DFT results

When an unsupported (100) nanosheet of 8 cation layers taken from cubic rock-salt AlN (Fm-3m) ((2×2) cell, 3 H2O(ads)/32 Å² on each side) is calculated with LDA on r²SCAN+rVV10 geometries (remark: not checked against measurements), the energy of the crystal that it was cut from relative to the bulk wurtzite (P63mc) phase is 188.1 meV per cation.